At the PBEsol+SOC level, Se substituting for Br in hexagonal RbBrCl$_2$ [P6$_3$/mmc, no. 194] (1/8 substitution) shows a net μ$_{spin}$ per cell of 1.003 Bohr magnetons, a largest on-site spin moment of 0.478 Bohr magnetons and a maximum on-site orbital magnetic moment (absolute value) of 0.437 Bohr magnetons.
At the HSE level, the (110) surface plane of cubic Ba$_2$MgSeO$_6$ [Fm$\bar{3}$m, no. 225] (8.4 Å thick film) shows an electron affinity χ of 3.66 eV.